Computed values

We ran HISS on V_O near the a-HfO2/1L-WS2 interface (2.1 Å into the amorphous HfO2 from interface 1, at a site bonded to 3 Hf) (remark: one site in one model; shallow levels aren't counted; a lower structure may be missing) and found that its energetically favored charge state across the whole bandgap of monolayer (ML) WS2 is 2 e.